[PET-OMat-S+D3(BJ) (machine-learned potential)] HfGeSi4N8 [Pm]: largest normal-mode wavenumber at the simulation cell's Brillouin-zone center = 1073 cm-1
[PBEsol] Li2TaNbO6 (lithium tantalum niobium oxide) [Fm-3m]: largest normal-mode wavenumber at the simulation cell's Brillouin-zone center = 977.2 cm-1
[Tersoff (force field)] diamond cubic Si [Fd-3m]: largest normal-mode wavenumber at the simulation cell's Brillouin-zone center = 626.8 cm-1
[MACE-MPA-0 (machine-learned potential)] Fe-Co-Pt compound Fe7Co5Pt2 [Cmmm]: largest normal-mode wavenumber at the simulation cell's Brillouin-zone center = 276.8 cm-1